gaseous NH3, name: ammonia / ωB97X-D3(BJ) / zero-point vibrational energy 0.940 eV
gaseous YCl3(SMe2), name: trichloro(dimethyl sulfide)yttrium / ωB97X-D3(BJ) / zero-point vibrational energy 2.211 eV
gaseous COBr⁻, singlet, in loosely held pieces, anion of: bromooxocarbon / ωB97X-D3(BJ) / zero-point vibrational energy 0.150 eV
gaseous NClBr2, name: dibromochloroamine / ωB97X-D3(BJ) / zero-point vibrational energy 0.162 eV